Calculated properties

K adatom on free-standing monolayer 2H-WSe₂ by HSE06 (remark: depends on the cell's size; not checked against measurements) -> formation energy for charge state q = 0, with μ_K from body-centered cubic K -0.06 eV
H-terminated Si(001)-(2×1) apart from the reaction site, with one Sb atom in the nearest equivalent top-layer site not bonded to the reaction site, reaction SiH2Cl2(g) → SiH2Cl* + Cl* (dissociative adsorption) at the two atoms of one dimer (bare Si and bare Si), no H on Sb, 2.36 nm² cell by rev-vdW-DF2//r2SCAN+rVV10 (remark: r2SCAN+rVV10 missed its lab check on barriers) -> Ea from the adsorbed state 0.08 eV, transition state energy with respect to the isolated reactants -0.34 eV, barrier for the reverse reaction 1.93 eV, ΔE‡_overall, largest rise from any state to a subsequent one 0.08 eV
aluminum nitride, C_N-Hᵢ pair, charge +1, spin 1/2, about Cs symmetry, nucleus: Al with 3 N at 1.83 to 1.88 Å, 1 H at 1.97 Å and 1 C at 2.03 Å, 2.03 Å from the atom with the most spin, mean of 2 alike by r2SCAN on HSE06 geometries (remark: the isotropic part lacks core polarization) -> a_iso(²⁷Al) -17.3 MHz, axial hyperfine coupling constant b of ²⁷Al with A∥ = a + 2b 3.09 MHz
low-density amorphous InGaZnO₄ (5.53 g/cm³), Zn atom (neighbours O at 1.90, 1.98 and 2.05 Å; H at 1.63 Å; nearest metal In at 3.26 Å; 1.63 Å from the defect) at an O vacancy holding two H (charge 0; as two H on metals; the missing O was bonded to 1 In, 1 Ga and 1 Zn; nearest metals Zn at 2.6 Å, In at 2.6 Å, Ga at 2.7 Å, Zn at 2.9 Å and Zn at 3.2 Å) by r2SCAN (remark: not checked against measurements; a learned potential made the glass; with the core hole its sign may differ) -> ΔEB(Zn 1s, initial state) with respect to the pristine-film Zn average 0.22 eV, Zn 1s binding energy shift without final-state effects, relative to the same atom in the absence of the defect 0.10 eV
the aqueous reaction HOOCCOOH + Zn(OH)(OSn(OH)3)(H2O)2 → Zn(OH)(OC(O)(C(O)(OH)))(H2O)2 + Sn(OH)4, undissociated molecules at 1 mol/L in pure water, no explicit solvent by ωB97M-V/SMD//B3LYP-D4 (remark: checked against only a few measurements) -> ΔG of reaction (25 °C) -72.2 kJ/mol, electronic reaction energy -53.6 kJ/mol
wurtzite AlN co-doped with Zn (4.17% of cation sites) and Hf (4.17% of cation sites), stress-free, one quasi-random Al44Zn2Hf2N48 cell, uniform polarization reversal through the layered hexagonal structure by r2SCAN+rVV10 -> VTS per cation 20.07 Å3, axial ratio c/a at the transition state 1.298, calculated electronic band gap (at the transition state) 3.5 eV
amorphous In-Ga-Zn oxide (In:Ga:Zn = 1:1:2), O atom (bonded to 1 Ga and 2 Zn; 3.71 Å from the defect) at interstitial H (charge +1; as a hydroxyl; nearest metals Ga at 2.4 Å, Zn at 2.5 Å, Zn at 2.6 Å, Zn at 2.8 Å and Ga at 2.9 Å) by r2SCAN (remark: not checked against measurements; a learned potential made the glass; without the cell's charged background, about 0.2 eV higher per unit of positive charge; with the core hole its sign may differ) -> ΔEB(O 1s, initial state) with respect to the pristine-film O average 0.32 eV, O 1s binding energy shift without final-state effects, relative to the same atom in the absence of the defect 0.27 eV
non-crystalline In-Zn oxide of metal composition In:Zn = 1:2, Zn atom (bonded to 4 O at 1.95 to 2.09 Å), defect-free, quenched sample 1 by LAK on r2SCAN geometries (remark: such values missed their lab check; a learned potential made the glass) -> C_Q(⁶⁷Zn) 11.8 MHz